Calculated properties

| Compound | Functional | Remark | W_sep [J m-2] |
|---|---|---|---|
| film of InTe(100) on tetragonal ZrO₂(100), fit 3 | r²SCAN+rVV10 | this method failed a lab check: work of separation | 0.609 |